Computed values

amorphous InGaZnO4 (cooled at 3 K/ps), Zn atom (bonded to 4 O; to 5 O without the defect; 3.64 Å from the defect) at interstitial H (charge -1; as a hydroxyl; nearest metals Ga at 2.6 Å, Ga at 2.6 Å, Zn at 3.1 Å, Zn at 3.1 Å and Zn at 3.2 Å)
functional: r2SCAN
remark: not checked against measurements; a learned potential made the glass; metals trap two of the electrons, and in HSE06 such forms are almost never as stable as charge +1; includes a lasting rearrangement of the glass; without the cell's charged background, about 0.2 eV higher per unit of positive charge; with the core hole its sign may differ
initial-state zinc 1s core-electron binding energy minus its mean value in the film without defects: 0.71 eV
ΔEB(Zn 1s, initial state) with respect to the same site in the defect-free cell: 0.78 eV

amorphous indium-zinc oxide (1:3 In:Zn), Zn atom (bonded to 3 O and 1 H; to 4 O without the defect; 1.65 Å from the defect) at an O vacancy holding two H (charge 0; as two H on metals; the missing O was bonded to 1 In and 3 Zn; nearest metals Zn at 2.1 Å, Zn at 2.1 Å, Zn at 2.3 Å, In at 2.3 Å and Zn at 3.2 Å)
functional: r2SCAN
remark: not checked against measurements; a learned potential made the glass; with the core hole its sign may differ
initial-state zinc 1s core-electron binding energy minus its mean value in the film without defects: 0.27 eV
ΔEB(Zn 1s, initial state) with respect to the same site in the defect-free cell: 0.42 eV